{"formula": "delafossite silver indium oxide", "case": "-3.6% biaxial strain in the (10-10) plane, other dimensions held", "xc": "PBEsol", "energy relative to the unstrained cell [meV/atom]": 44.31, "mean in-plane stress, positive in tension [GPa]": -14.76}
{"formula": "Co3Cu2", "sg": "P3m1", "case": "+2% biaxial strain in the (0001) plane, other dimensions held", "xc": "MEAM (force field)", "energy relative to the unstrained cell [meV/atom]": 11.65, "mean in-plane stress, positive in tension [GPa]": 7.714}
{"formula": "Mg2CdZnS4", "sg": "I-42m", "case": "+2.4% biaxial strain in the (001) plane", "xc": "LDA", "energy relative to the unstrained cell [meV/atom]": 4.513, "mean in-plane stress, positive in tension [GPa]": 1.343}
{"formula": "trigonal GaInS₂", "sg": "P3̄m1, #164", "case": "+0.75% biaxial strain in the (0001) plane", "xc": "PBE+D3(BJ)", "energy relative to the unstrained cell [meV/atom]": 0.778, "mean in-plane stress, positive in tension [GPa]": 0.778}
{"formula": "trigonal Ga₂PAs", "sg": "P3m1, #156", "case": "-0.8% uniaxial strain along [0001]", "xc": "GFN1-xTB (tight binding)", "energy relative to the unstrained cell [meV/atom]": 0.567, "uniaxial stress, positive in tension [GPa]": -0.985}
{"formula": "gallium(II) selenide (GaSe)", "case": "2D sheet, +1% uniaxial strain along a shortest lattice vector", "xc": "LDA", "energy relative to the unstrained cell [meV/atom]": 0.703, "uniaxial stress, positive in tension [N/m]": 0.746}
{"formula": "rhombohedral HgMgSeTe", "sg": "R3m, #160", "case": "-4.5% uniaxial strain along [1-100], other dimensions held", "xc": "MACE-MPA-0 (machine-learned potential)", "energy relative to the unstrained cell [meV/atom]": 12.74, "uniaxial stress, positive in tension [GPa]": -2.831}
{"formula": "orthorhombic Zn₂Cd₂Se₃Te", "sg": "Pmm2, #25", "case": "+2.4% shear strain between [001] and [010]", "xc": "PET-MAD-S 1.6 (machine-learned potential)", "energy relative to the unstrained cell [meV/atom]": 1.309, "shear stress [GPa]": 0.637}